* Cd2P3Cl [C2/c]: r²SCAN formation energy -0.5 eV per atom
* Hf2Rh5Sb [Pbam]: r²SCAN formation energy -0.9 eV per atom
* CeBePuN3 [P2_1/m]: r²SCAN formation energy -1.4 eV per atom
* Li8Nb2O9 [P-1]: r²SCAN formation energy -2.5 eV per atom
* RhIr5 [P4/mmm]: r²SCAN formation energy 0.0 eV per atom
* BaLaCuSi3 [Fmmm]: r²SCAN formation energy -0.6 eV per atom
* BaNiScTe3 [C2/m]: r2SCAN+rVV10 formation energy -1.3 eV per atom
* Sc2SnAs [Cmcm]: r²SCAN formation energy -1.1 eV per atom